Computed values

formula  system  method  remark  result
V_O–N complex near the a-HfO2/a-SiO2 interface  2.7 Å deep in a-HfO2, measured from interface 1  hybrid DFT (HSE06)  one site in one model; includes a wider rearrangement of the stack; this method missed its lab check  transition level above valence band of amorphous HfO2 (+3/+1) 1.61 eV
vacant O site near the boundary between non-crystalline HfO2 and non-crystalline Al2O3  distance to interface 1 = 1.9 Å, in a-HfO2, Hf coordination number 3  DFT (r2SCAN)  one site in one model; one charge is only metastable; the glass itself may hold the carrier; the defect moves or rebonds away from this site; a lower structure may be missing; the same calculation in HSE06 missed its lab check  transition level above valence band of amorphous HfO2 (+2/+1) 4.67 eV